Calculated properties

Compound; Symmetry; Case; Theory; Remark; Midgap formation energy [eV]
Ba2ZnN2; I4/mmm, no. 139; point defect v_N, in the growth that favours it most; r2SCAN with HSE06 band edges; further charges may be stable; -0.40
BaSn2O3; C2/c, no. 15; point defect Sn_Ba, in the growth that favours it most; r2SCAN with HSE06 band edges; further charges may be stable; 0.84
BiSnSbO6; P-31c; Al on Sn's site, in the growth that favours it most; r2SCAN with HSE06 band edges; further charges may be stable; 0.08
Ge(SeO3)2; Pa-3, no. 205; point defect As_Ge, in the growth that favours it most; r2SCAN with HSE06 band edges; -; 0.07
ScNbO4; Pnc2, no. 30; point defect Nb_Sc, in the growth that favours it most; r2SCAN with HSE06 band edges; -; -2.48
MoS2; P63/mmc, no. 194; point defect Ta_Mo, in the growth that favours it most; r2SCAN+rVV10 with HSE06 band edges; "further charges may be stable; The perfect crystal gains by a distortion that a defect or a carrier set off in another calculation, so it is probably unstable at 0 K, and these numbers are for the undistorted form"; -0.13
wolframite-type InNbO4; -; point defect F_O, site 4g at 0.24 0.12 0.6, in the growth that favours it most; r2SCAN with HSE06 band edges; further charges may be stable; -0.90
α-quartz SiO2; P3221, no. 154; point defect Hf_Si, in the growth that favours it most; r2SCAN with HSE06 band edges; -; 1.77
In3GaO6; R-3; Mn on Ga's site, site 3a at 0 0 0, in the growth that favours it most; r2SCAN with HSE06 band edges; further charges may be stable; -1.16
BaHfN2; P4/nmm; Hf vacancy, in the growth that favours it most; r2SCAN with HSE06 band edges; -; 5.15
YAG (Y3Al5O12); Ia-3d; Ta on Al's site, site 16a at 0 0 0, in the growth that favours it most; r2SCAN with HSE06 band edges; -; -1.17
MgZn7O8; Cm, no. 8; point defect Zn_i, in the growth that favours it most; r2SCAN with HSE06 band edges; further charges may be stable; 0.93